MACE-MPA-0 (machine-learned potential) gives Mn2P2O7 (P2_1/c) (biaxial ε_∥ = +0.8%, (001) plane) (remark: not the ground state) a strain energy per atom of 0.686 meV atom⁻¹ and a mean in-plane stress σ_∥ (positive = tensile) of 1.152 GPa.
PBE+D3(BJ) gives GaIn2AlO6 (R3) ((0001)-plane biaxial strain: -4.5%, cell clamped out of plane) a strain energy per atom of 77.66 meV atom⁻¹ and a mean in-plane stress σ_∥ (positive = tensile) of -27.02 GPa.
rigid-ion Morse (force field) gives ordered Mg0.2Zn0.8O (I-4m2) (biaxial ε_∥ = +3%, (110) plane) a strain energy per atom of 4.036 meV atom⁻¹ and a mean in-plane stress σ_∥ (positive = tensile) of 1.659 GPa.
PET-OMat-S (machine-learned potential) gives Zn3CuNi2 (P4/mmm) (biaxial ε_∥ = -1%, (110) plane) a strain energy per atom of 1.480 meV atom⁻¹ and a mean in-plane stress σ_∥ (positive = tensile) of -1.982 GPa.
Tersoff (force field) predicts that ordered Ge0.5625Si0.4375 (Pm) (biaxial ε_∥ = +2.4%, (100) plane) has a strain energy per atom of 13.54 meV atom⁻¹ and a mean in-plane stress σ_∥ (positive = tensile) of 4.071 GPa.
PW91 predicts that Ga2InN3 (Cm) (uniaxial [010] strain of -3%) has a strain energy per atom of 7.875 meV atom⁻¹ and a tension-positive uniaxial stress of -6.454 GPa.
PBE+D3(BJ) predicts that ordered ZrSe1.5Te0.5 (Cm) (biaxial ε_∥ = -0.5%, (100) plane) has a strain energy per atom of 0.476 meV atom⁻¹ and a mean in-plane stress σ_∥ (positive = tensile) of -0.542 GPa.
PET-OMat-S (machine-learned potential) predicts that 3C-SiC (F-43m) (biaxial ε_∥ = +1%, (001) plane) has a strain energy per atom of 2.699 meV atom⁻¹ and a mean in-plane stress σ_∥ (positive = tensile) of 4.077 GPa.
SevenNet-0 (machine-learned potential) gives GaPtMn (P6_3/mmc) (biaxial ε_∥ = -2.4%, (0001) plane) a strain energy per atom of 14.20 meV atom⁻¹ and a mean in-plane stress σ_∥ (positive = tensile) of -6.762 GPa.
PET-OMat-S (machine-learned potential) predicts that ordered Ta0.2Nb0.8N (P-6m2) (uniaxial [11-20] strain of +1%) has a strain energy per atom of 1.723 meV atom⁻¹ and a tension-positive uniaxial stress of 4.973 GPa.
PET-OMAD-S (machine-learned potential) gives ordered Ga0.75Al0.25N (P3m1) (ε = +1.6% along [0001], all other strain components zero) a strain energy per atom of 3.113 meV atom⁻¹ and a tension-positive uniaxial stress of 5.611 GPa.
DFT (PBE) gives rutile TiO2 (P4_2/mnm) (uniaxial [001] strain of -1.2%) a strain energy per atom of 1.800 meV atom⁻¹ and a tension-positive uniaxial stress of -4.620 GPa.
GFN1-xTB (tight binding) gives Ga3PAs2 (P3m1) (biaxial ε_∥ = +1.5%, (0001) plane) a strain energy per atom of 3.953 meV atom⁻¹ and a mean in-plane stress σ_∥ (positive = tensile) of 1.782 GPa.
PET-OMAD-S (machine-learned potential) predicts that HfO2 (P42/nmc) (+1.5% biaxial strain in the (001) plane, other dimensions held) has a strain energy per atom of 8.752 meV atom⁻¹ and a mean in-plane stress σ_∥ (positive = tensile) of 8.432 GPa.
Stillinger-Weber (force field) predicts that zinc-blende HgSe ((001)-plane biaxial strain: +2.4%, cell clamped out of plane) has a strain energy per atom of 10.96 meV atom⁻¹ and a mean in-plane stress σ_∥ (positive = tensile) of 2.489 GPa.
DFT (PBEsol) gives Sn2GeTe3 (P-3m1) (-1% biaxial strain in the (0001) plane) (remark: doubtful) a strain energy per atom of 1.214 meV atom⁻¹.